DD-PBE0 on HSE06 geometries run on cubic gallium arsenide, N-Ga pair (N_As–Ga_As), charge +1, spin 1/2, about C1 symmetry, nucleus: As with 4 Ga at 2.44 to 2.54 Å, 3.83 Å from the atom with the most spin (remark: the isotropic part lacks core polarization) finished: ⁷⁵As isotropic hyperfine coupling constant a_iso = 39.9 MHz, ⁷⁵As anisotropic HFCC (A∥ − A_iso)/2 = 20.3 MHz